{"compound": "CaSb2", "space_group": "P21/m", "system": "(10-1) surface, ending in Sb over Ca", "method": "r2SCAN+rVV10", "E_vac − E_F [eV]": 3.52}